Calculated properties

When monoclinic Sc2InAl3N6 (Pm, No. 6) is calculated with r²SCAN+SOC (remark: doubtful: it includes the strain energy of another functional's geometry), the formation energy from the elements is -1.31 eV atom⁻¹. When trigonal Ge2PtS2Te (P3m1, No. 156) is calculated with DFT (LDA), the formation energy from the elements is -0.20 eV atom⁻¹. When tetragonal Ti4Cr (I4/m, No. 87) is calculated with vdW-DF-C09 (remark: doubtful: it includes the strain energy of another functional's geometry), the formation energy from the elements is 0.02 eV atom⁻¹. When hexagonal Hf2GaC (P63/mmc, No. 194) is calculated with DFT (LDA), the formation energy from the elements is -0.83 eV atom⁻¹. When tetragonal Hf3NbRu2Zn2 (I4mm, No. 107) is calculated with DFT (r2SCAN), the formation energy from the elements is -0.40 eV atom⁻¹. We ran hybrid DFT (HSE06) on cubic ZrTiMoLi (F-43m, No. 216) (remark: doubtful: it includes the strain energy of another functional's geometry) and found that its formation energy from the elements is 0.17 eV atom⁻¹. When cubic Rb2Pt (Fm-3m, No. 225) is calculated with RPA@r²SCAN, the formation energy from the elements is -0.05 eV atom⁻¹. We ran hybrid DFT (HSE06) on tetragonal Cu2As (P4/nmm, No. 129) and found that its formation energy from the elements is -0.03 eV atom⁻¹. When ZrTiNi6 (Cmmm) is calculated with SevenNet-0 (machine-learned potential), the formation energy from the elements is -0.43 eV atom⁻¹. When Zr2P2TeSe (Imm2) is calculated with PET-OMat-S (machine-learned potential), the formation energy from the elements is -0.97 eV atom⁻¹. When trigonal Ba3Cu2Cd2As4 (P-3m1, No. 164) is calculated with MACE-MPA-0 (machine-learned potential), the formation energy from the elements is -0.70 eV atom⁻¹. When In2BiS (R-3m) is calculated with DFT (r2SCAN) (remark: doubtful: it relaxed to a cell whose proportions differ from the given one's by over 8%), the formation energy from the elements is -0.21 eV atom⁻¹. We ran DFT (LDA) on monoclinic CuAlSSe (Cc, No. 9) and found that its formation energy from the elements is -0.75 eV atom⁻¹. We ran r²SCAN+D3(BJ)-ATM on rhombohedral Cd2Zn5Te7 (R3m, No. 160) (remark: doubtful: it includes the strain energy of another functional's geometry) and found that its formation energy from the elements is -0.52 eV atom⁻¹. When hexagonal Ti3Ir2NiAl3 (P-62m, No. 189) is calculated with optPBE-vdW, the formation energy from the elements is -0.81 eV atom⁻¹. When orthorhombic CsH2I (Pmmn, No. 59) is calculated with RPA@r²SCAN, the formation energy from the elements is -0.94 eV atom⁻¹. When orthorhombic Al2STe2 (Imm2, No. 44) is calculated with DFT (PBEsol), the formation energy from the elements is -0.57 eV atom⁻¹. We ran optB88-vdW on monoclinic In3AlN2SbP (Cm, No. 8) (remark: doubtful: it includes the strain energy of another functional's geometry) and found that its formation energy from the elements is -0.03 eV atom⁻¹. We ran DFT (PBEsol) on tetragonal Sc4BiSb3S4 (I4mm, No. 107) and found that its formation energy from the elements is -1.27 eV atom⁻¹. When orthorhombic BaScAgSe3 (Cmcm, No. 63) is calculated with optB86b-vdW (remark: doubtful: it includes the strain energy of another functional's geometry), the formation energy from the elements is -1.48 eV atom⁻¹. We ran SOGGA on trigonal SrMgZn2Ge2 (P-3m1, No. 164) and found that its formation energy from the elements is -0.35 eV atom⁻¹. We ran PET-OMAD-S (machine-learned potential) on Ga2PSb (Cm) and found that its formation energy from the elements is -0.22 eV atom⁻¹. We ran r²SCAN+SOC on monoclinic Al3P2Sb (Cm, No. 8) and found that its formation energy from the elements is -0.52 eV atom⁻¹. When cubic Mo3Pb (Pm-3n, No. 223) is calculated with PET-OMat-S (machine-learned potential), the formation energy from the elements is 0.46 eV atom⁻¹. We ran DFT (PBEsol) on tetragonal MoIr2Al (P4/mmm, No. 123) and found that its formation energy from the elements is -0.62 eV atom⁻¹. When orthorhombic HfTaGa (Ima2, No. 46) is calculated with hybrid DFT (HSE06), the formation energy from the elements is -0.41 eV atom⁻¹. We ran PET-OMat-S (machine-learned potential) on trigonal Hg6S2Se3Te (P3m1, No. 156) and found that its formation energy from the elements is -0.15 eV atom⁻¹. When rhombohedral AlGeSi6 (R3, No. 146) is calculated with hybrid DFT (HSE06) (remark: doubtful: it includes the strain energy of another functional's geometry), the formation energy from the elements is 0.22 eV atom⁻¹. We ran DFT (LDA) on Al2GeTe (I-42d) and found that its formation energy from the elements is -0.17 eV atom⁻¹. We ran PET-OMat-S (machine-learned potential) on tetragonal MoCuAl2 (P4/mmm, No. 123) and found that its formation energy from the elements is -0.23 eV atom⁻¹. We ran MS2 on ZrHfPt (P4/nmm) (remark: doubtful: it includes the strain energy of another functional's geometry) and found that its formation energy from the elements is -0.75 eV atom⁻¹. We ran DFT (LDA) on tetragonal Mn2AlPb (I4mm, No. 107) and found that its formation energy from the elements is 0.13 eV atom⁻¹.